When CH3CH2O(ads) on PF3-precovered Mo(110) with a PF3 areal density of 3.6 × 10^14 cm⁻² (1.12 nm² of surface per periodic cell) is calculated with rev-vdW-DF2, the smallest bond length between O of the adsorbate and Mo of the surface is 2.14 angstrom, the carbon–hydrogen bond length in the adsorbate is 1.10 angstrom, the d_C–C of the adsorbed species is 1.51 angstrom and the carbon–oxygen bond length in the adsorbate is 1.47 angstrom.